Simulation summary

| formula | symmetry | case | functional | remark | result | experiment |
|---|---|---|---|---|---|---|
| Pb2SnS2Se | Imm2 | +3% biaxial strain in the (001) plane, other dimensions held | PBEsol | - | average nearest-neighbour interatomic distance 2.960 Å; shortest S–neighbor distance in the first coordination shell 2.925 Å; longest center-to-vertex distance in the S coordination polyhedron 3.052 Å | - |
| Cs2AuCuO2 | C2/m | - | PBE | - | E_form -0.90 eV per atom | - |
| Au3In4Sn2 | P-3m1 | P-3m1 order with 33% unlike pairs | LDA | doubtful: it includes the strain energy of another functional's geometry | E_form -0.22 eV per atom | - |
| BaSrRu2O6 | Imm2 | -2.4% biaxial strain in the (001) plane, other dimensions held | MACE-MPA-0 (machine-learned potential) | - | strain energy per atom 18.02 meV/atom; ⟨σ∥⟩ (tension positive) -9.796 GPa | - |
| TiTaRuAl | Pmmm | - | PET-OMat-S (machine-learned potential) | - | cell volume per atom 15.6 A^3/atom | - |
| MoS2 | - | two-dimensional crystal, -0.8% biaxial strain in its plane | r2SCAN | - | strain energy per atom 2.361 meV/atom; avg. in-plane σ2D (tension > 0) -1.450 N/m | - |
| Tl3AsS3 | R3m | -2% biaxial strain in the (11-20) plane | PBEsol | - | unit cell dimension c 6.835 Å; mass per unit volume 7.322 g/cm³; average nearest-neighbour interatomic distance 2.571 Å; shortest As–neighbor distance in the first coordination shell 2.264 Å; longest center-to-vertex distance in the As coordination polyhedron 2.270 Å; out-of-plane strain normal to (11-20) 3.087 % | unstrained Tl3AsS3 (ellisite, R3m): a = 9.571, c = 6.989 Å (hexagonal axes, X-ray diffraction), density 7.04 g/cm³ (X-ray density, X-ray diffraction) |
| Pb2ZrHfO6 | I4mm | on the lattice of Pb2ZrTiO6 | SCAN | - | theoretical smallest valence-to-conduction band gap at the same k-point 3.140 eV | - |
| B2 TiZn | - | +1.6% biaxial strain in the (001) plane, other dimensions held | WC | - | lowest ω_opt(Γ) (< 0 if imaginary) 233.7 cm-1 | - |
| ScFeBC | P4mm | - | PBEsol | - | density of states within about 0.2 eV of the Fermi energy 0.600 states/eV per atom; spin polarisation in the vicinity of the Fermi level -49.77 %; maximum site-projected spin moment 1.390 μ_B | - |
| PbSnAs2 | R3m | +1.6% biaxial strain in the (0001) plane, other dimensions held | SevenNet-l3i5+D3(BJ) (machine-learned potential) | - | strain energy per atom 4.266 meV/atom; ⟨σ∥⟩ (tension positive) 1.254 GPa | - |
| HfZr2N3 | P2/m | - | PBE | - | E_form -1.76 eV per atom | - |
| Si-I | - | - | GW (G0W0 from PBE) | - | theoretical smallest valence-to-conduction band gap at the same k-point 3.182 eV | smallest direct gap 3.4 eV (300 K) |
| LiCuInS3 | Imm2 | at 6 GPa | LDA | - | density of states within about 0.2 eV of the Fermi energy 0.320 states/eV per atom | - |
| FeCoNi2 | Cmmm | on the lattice of FeCoPt2 | LDA | - | total magnetic moment per atom 1.53 μB per atom | - |
| InSe | - | two-dimensional crystal, +3% biaxial strain in its plane | HSE06@PBE | - | theoretical smallest valence-to-conduction band gap at the same k-point 2.584 eV | - |